At the r2SCAN level, W interstitial in a-TiO2 (q = +6, cell-to-cell mean) (remark: a learned potential made the glass) shows a Bader atomic charge of W at the migration starting point of 3.10 e, a total spin magnetic moment at the initial NEB endpoint of 0.0 Bohr magnetons, a dNN(W) in the initial state of migration of 1.75 Å and an E_strain(IS) of the amorphous host, migration of 12.52 eV.
At the r2SCAN level, a W atom (bonded to 1 C at 1.92 Å, 2 O at 2.00 to 2.15 Å and 5 W at 2.71 to 3.40 Å; bonded to the added C; 0.3 Å outside the electrode's outer plane that the polarization points towards) at C on O's site (in the electrode's outer plane that the polarization points towards) in a stack of o-phase Hf0.5Zr0.5O2 with W(001) top and bottom electrodes and 6.0 added O per nm² (remark: one small model of the interface; the stack has a lower, rebuilt form; atoms move off their sites) shows a Bader charge on W in the ground state of 1.16 e.
According to r2SCAN on r2SCAN+rVV10 geometries, a surface W atom (bonded to 2 O and 10 W, and to F of the adsorbate; 1.2 Å below the adsorbate-free surface's top heavy atom) beside reacted MoF6 (split into F5Mo (on O and W) and F (on W)) on W(110)-(2×1) with 0.5 ML of O in threefold hollow sites (adsorbed at an areal density of 0.88/nm²) (remark: other products may be lower) has a Bader charge on W in the ground state of 0.71 e and a Bader charge of W with the core hole (hole charge included) of 0.18 e.
According to r2SCAN, W migration by the vacancy mechanism in ScAl (Pm-3m) (starting from W on Sc's site and a vacancy of Sc, whose lowest pair has W moved to Al's site) has a QTAIM (Bader) net atomic charge of W at the saddle point of -2.83 e, a magnetic moment of W at the transition state of 0 Bohr magnetons, a saddle-point relaxation volume of -14.8 Å³, a shortest W–Al separation in the transition-state geometry of 2.62 Å and a shortest W–Sc separation in the transition-state geometry of 2.88 Å.
According to r2SCAN, W interstitial in a-GeS2 (q = 0, cell-to-cell mean) (remark: a learned potential made the glass; a saddle is unconfirmed) has a Bader charge of W at the transition state of migration of 1.54 e, a transition-state total magnetic moment for migration of 0.0 Bohr magnetons, a nearest-neighbour distance of W at the migration saddle point of 2.10 Å and a glass strain energy at the top of the migration barrier of 6.68 eV.
According to r2SCAN on r2SCAN+rVV10 geometries, a W atom (in C10H24N3W; bonded to 3 N, and to 2 O of the surface) of the adsorbed product of the step O-H* + W(NtBu)2(NMe2)2 → O-W(NtBu)2(NMe2)* + HNMe2 on hydroxylated m-HfO2(-111) with terminal and bridging OH coverages of 2.3 and 2.3 nm⁻² (adsorbed at an areal density of 0.76/nm²) (remark: the product may have lower forms) has a Bader charge on W in the ground state of 2.55 e, a Bader charge of W with the core hole (hole charge included) of 2.29 e and an extra electrons in the adsorbate's Bader volumes with the core hole relative to the ground state (overestimate of charge transfer) of 0.38.
At the r2SCAN level, W_{Si} in Ni2Si (Pnma) shows a q_Bader(W) of 0.82 e, a local magnetic moment on W of 0 Bohr magnetons, a relaxation volume of 6.3 Å³, a closest W-Ni contact of 2.40 Å and a closest W-Si contact of 2.95 Å.